r2SCAN on r2SCAN+rVV10 geometries run on clean β-Ga₂O₃(010) slab, surface Ga atom (bonded to 6 O; 1.5 Å below the surface's top heavy atom; one of 4 alike) (remark: the surface is metastable, as it has a lower form) finished: Bader charge of Ga (ground state) = 1.97 e, Bader charge of Ga (with the core hole, counting its charge) = 2.36 e
r2SCAN on r2SCAN+rVV10 geometries run on bare a-InGaZnO₄, surface Ga atom (bonded to 3 O, and to C of the adsorbate; 1.8 Å below the adsorbate-free surface's top heavy atom) beside intact adsorbed C2H4, surface coverage 0.86 nm⁻² (remark: one small patch, and a learned potential made the glass; a bond of the surface opens) finished: Bader charge of Ga (ground state) = 1.62 e, Bader charge of Ga (with the core hole, counting its charge) = 1.96 e
r2SCAN meta-GGA run on extra Ga atom in borosilicate glass with four B to 15 Si, q = 0, average of the lowest-energy sites of the cells (remark: the glass is a bond-switching model) finished: Bader charge of Ga = 0.38 e, net spin moment = 1 μB
r2SCAN meta-GGA run on Ir (space group Fm3̄m), Ga on Ir's site at the top of the slip by 1/6[11-2] on (111) finished: Bader charge of Ga (on the site nearest the fault plane) = 0.89 e, distance from Ga to its nearest atom (on the site nearest the fault plane) = 2.664 Å, Bader charge of Ga (far from the fault) = 0.93 e, distance from Ga to its nearest atom (far from the fault) = 2.715 Å, relaxation volume (far from the fault) = -0.1 Å³
r2SCAN meta-GGA run on Ga_i in a-SiCN:H ([H] = 39 at.%), q = 0, average of the lowest-energy sites of the cells (remark: the glass is a bond-switching model) finished: Bader charge of Ga = 0.84 e, net spin moment = 1 μB
r2SCAN meta-GGA run on Ge, substitutional arsenic dopant complexed with a substitutional gallium dopant, at the measured lattice, charge 0, atom: Ga with 3 Ge at 2.42 Å and 1 As at 2.50 Å, part of the defect finished: Bader charge of Ga (ground state) = 0.42 e
r2SCAN meta-GGA run on GaN, gallium–nitrogen divacancy, charge 0, atom: Ga with 3 N at 1.86 to 1.88 Å, 2.3 Å from the defect finished: Bader charge of Ga (ground state) = 1.49 e, change in the Bader charge of Ga (from the perfect crystal) = -0.12 e
r2SCAN on r2SCAN+rVV10 geometries run on Si(100)-(2×1), with one OH and one H on each dimer, and every OH on the same side of the row, Ga atom (bonded to 3 C, and to O of the surface) of intact adsorbed GaMe3, coverage 0.85 per nm² finished: Bader charge of Ga (ground state) = 1.33 e, Bader charge of Ga (with the core hole, counting its charge) = 1.61 e, adsorbate's gain of Bader electrons with the core hole (which overstates the charge transfer) = 0.13
r2SCAN meta-GGA run on Rh (space group Fm-3m), Ga on Rh's site at the coherent twin boundary on (111) finished: Bader charge of Ga (on the site nearest the fault plane) = 0.67 e, distance from Ga to its nearest atom (on the site nearest the fault plane) = 2.686 Å, Bader charge of Ga (far from the fault) = 0.68 e, distance from Ga to its nearest atom (far from the fault) = 2.68 Å, relaxation volume (far from the fault) = 0.2 Å³
r2SCAN+rVV10 run on single Ga atom on freestanding pristine monolayer PtSe₂ in the 1T phase, at the site where it adsorbs finished: Bader charge of Ga = 0.56 e, shortest Ga-Se distance = 2.67 Å, shortest Ga-Pt distance = 3.05 Å
r2SCAN on r2SCAN+rVV10 geometries run on 0.5 ML O(3-fold hollow)/Mo(110)-(2×1), Ga atom (bonded to 3 C, and to O of the surface) of intact adsorbed GaEt3, surface coverage 0.89 nm⁻² (remark: at best metastable, as a reacted form is lower) finished: Bader charge of Ga (ground state) = 1.30 e, Bader charge of Ga (with the core hole, counting its charge) = 1.55 e, adsorbate's gain of Bader electrons with the core hole (which overstates the charge transfer) = 0.38
r2SCAN on r2SCAN+rVV10 geometries run on HfO₂(1̄11) (monoclinic, hydroxylated, 2.3 terminal OH nm⁻² + 2.3 bridging OH nm⁻²), Ga atom (bonded to 3 C, and to O of the surface) of intact adsorbed GaMe3, surface coverage 0.76 nm⁻² finished: Bader charge of Ga (ground state) = 1.36 e, Bader charge of Ga (with the core hole, counting its charge) = 1.64 e, adsorbate's gain of Bader electrons with the core hole (which overstates the charge transfer) = 0.17
r2SCAN meta-GGA run on zinc-blende GaAs (space group F-43m), vacancy of As, charge +3 finished: Bader charge of Ga (mean over 4 atoms 3.0 Å from the defect's centre) = 0.61 e, Bader charge of As (mean over 12 atoms 4.1 Å from the defect's centre) = -0.65 e
r2SCAN (VASP) run on SiC (space group P6₃mc), Ga on Si's site at the stacking fault (4,1) on (0001), 4H polytype, Zhdanov notation read towards the Si face, charge state -1 finished: Bader charge of Ga (on the site nearest the fault plane) = 1.3 e, shortest Ga-C distance (on the site nearest the fault plane) = 1.993 Å, displacement of Ga off its site (on the site nearest the fault plane) = 0.00 Å, Bader charge of Ga (far from the fault) = 1.3 e, shortest Ga-C distance (far from the fault) = 1.995 Å, displacement of Ga off its site (far from the fault) = 0.00 Å
r2SCAN on r2SCAN+rVV10 geometries run on bare TiN(100), Ga atom (bonded to 3 C, and to N of the surface) of intact adsorbed GaEt3, coverage 0.86 per nm² finished: Bader charge of Ga (ground state) = 1.24 e
r2SCAN meta-GGA run on single Ga impurity atom in H-free SiOC glass with 9% C, q = 0, average of the lowest-energy sites of the cells (remark: the glass is a bond-switching model) finished: Bader charge of Ga = 0.89 e, net spin moment = 1 μB
r2SCAN meta-GGA run on an extra Ga atom in hydrogenated amorphous silicon nitride (SiN:H) with 20% H, charge +1, mean over cells' lowest sites (remark: the glass is a bond-switching model; the guest binds to a flaw of the glass in some cells) finished: Bader charge of Ga = 1.01 e, net spin moment = 0 μB
r2SCAN meta-GGA run on AlNi (space group Pm3̄m), Ga on Ni's site at the antiphase boundary on (112), 1/2[111̄] translation across the fault plane finished: Bader charge of Ga (on the site nearest the fault plane) = -0.74 e, distance from Ga to its nearest atom (on the site nearest the fault plane) = 2.402 Å, Bader charge of Ga (far from the fault) = -1.27 e, distance from Ga to its nearest atom (far from the fault) = 2.567 Å, relaxation volume (far from the fault) = 6.3 Å³
r2SCAN meta-GGA run on rutile GeO₂, substitutional gallium on the germanium site complexed with the oxygen vacancy, charge +1, atom: Ga with 5 O at 1.83 to 1.93 Å, part of the defect finished: Bader charge of Ga (ground state) = 1.99 e
r2SCAN meta-GGA run on ZnO (space group P63mc), Ga on Zn's site at the inversion domain boundary of the type IDB* on (10-10), charge +1 finished: Bader charge of Ga (on the site nearest the fault plane) = 1.91 e, distance from Ga to its nearest atom (on the site nearest the fault plane) = 1.856 Å, Bader charge of Ga (far from the fault) = 1.91 e, distance from Ga to its nearest atom (far from the fault) = 1.866 Å
r2SCAN meta-GGA run on ScAl₃ (space group Pm3̄m), Ga on Al's site at the superlattice intrinsic stacking fault on (111), 1/3[1̄1̄2] translation across the fault plane finished: Bader charge of Ga (on the site nearest the fault plane) = -1.21 e, distance from Ga to its nearest atom (on the site nearest the fault plane) = 2.734 Å, Bader charge of Ga (far from the fault) = -1.06 e, distance from Ga to its nearest atom (far from the fault) = 2.874 Å, relaxation volume (far from the fault) = -0.9 Å³
r2SCAN on r2SCAN+rVV10 geometries run on bare Co(0001) slab, Ga atom (in CH3Ga; bonded to C, and to 3 Co of the surface) of reacted GaMe3 (split into CH3Ga (on Co) and 2 × CH3 (on Co)), surface coverage 1.19 nm⁻² (remark: other products may be lower) finished: Bader charge of Ga (ground state) = 0.58 e, Bader charge of Ga (with the core hole, counting its charge) = 0.39 e, adsorbate's gain of Bader electrons with the core hole (which overstates the charge transfer) = 1.15
r2SCAN meta-GGA run on Ag (space group Fm3̄m), Ga on Ag's site at the top of the slip by 1/6[11-2] on (111) finished: Bader charge of Ga (on the site nearest the fault plane) = 0.25 e, distance from Ga to its nearest atom (on the site nearest the fault plane) = 2.802 Å, Bader charge of Ga (far from the fault) = 0.25 e, distance from Ga to its nearest atom (far from the fault) = 2.886 Å, relaxation volume (far from the fault) = -1.4 Å³
r2SCAN meta-GGA run on gallium interstitial in amorphous Si₄O₅N₂, q = +1, average of the lowest-energy sites of the cells (remark: a learned potential made the glass) finished: Bader charge of Ga = 0.93 e, net spin moment = 0 μB
r2SCAN meta-GGA run on CuAu-I ordered GaInAs₂, interstitial arsenic, In and Ga in alternate (001) planes (the real alloy is mostly random), charge +1, atom: Ga with 3 As at 2.33 to 2.39 Å, part of the defect finished: Bader charge of Ga (ground state) = 0.58 e, change in the Bader charge of Ga (from the perfect crystal) = -0.10 e
r2SCAN meta-GGA run on Al (space group Fm3̄m), cleavage through a sheet of Ga on Al sites in the (111) plane, 3.63 Ga atoms/nm² (1 per 4 primitive in-plane cells), charge-neutral supercell, cleavage plane between atomic layers 2.30 Å apart, Ga in the crystal prior to cleavage finished: Bader charge of Ga = -0.89 e, shortest Ga-Al distance = 2.82 Å, expansion normal to the sheet = 0.02 Å
r2SCAN on r2SCAN+rVV10 geometries run on bare (001) surface of C54-TiSi₂, Ga atom (bonded to 3 C, and to Si and Ti of the surface) of intact adsorbed GaMe3, surface coverage 0.64 nm⁻² (remark: the thin slab distorts; the surface is metastable, as it has a lower form; at best metastable, as a reacted form is lower) finished: Bader charge of Ga (ground state) = 1.01 e, Bader charge of Ga (with the core hole, counting its charge) = 0.98 e, adsorbate's gain of Bader electrons with the core hole (which overstates the charge transfer) = 0.83
r2SCAN meta-GGA run on rutile SnO2 (space group P42/mnm), Ga on Sn's site next to a vacancy of O, charge +1, atom: Ga with 5 O at 1.84 to 1.98 Å, part of the defect finished: Bader charge of Ga (ground state) = 1.96 e
r2SCAN+rVV10 run on one Ga atom on free-standing graphene with a four-atom hole (one C and its three neighbours) whose 6 rim atoms each carry one H, where it lands finished: Bader charge of Ga = 0.54 e, Hirshfeld moment of Ga = 0.01 μB, net spin moment = 1 μB, shortest Ga-C distance = 2.45 Å
r2SCAN meta-GGA run on Al₂Cu (space group I4/mcm), substitutional gallium on the aluminum site finished: Bader charge of Ga = -0.26 e, magnetic moment of Ga = 0.0 μB, relaxation volume = 0.6 Å³, shortest Ga-Cu distance = 2.57 Å, shortest Ga-Al distance = 2.65 Å
r2SCAN on r2SCAN+rVV10 geometries run on bare Cu(111) slab, Ga atom (bonded to C, and to 3 Cu of the surface) of intact adsorbed GaMe, surface coverage 1.14 nm⁻² finished: Bader charge of Ga (ground state) = 0.66 e, Bader charge of Ga (with the core hole, counting its charge) = 0.47 e, adsorbate's gain of Bader electrons with the core hole (which overstates the charge transfer) = 1.14
r2SCAN meta-GGA run on an extra Ga atom in hydrogenated amorphous silicon carbonitride (SiCN:H) with 21% H, charge +2, mean over cells' lowest sites (remark: the glass is a bond-switching model; the guest binds to a flaw of the glass in some cells) finished: Bader charge of Ga = 1.40 e, net spin moment = 1 μB